First-principles data

At the optPBE-vdW level, Ga4Al4N5As3 (P3m1) shows a volume of 15.5 Å³/atom.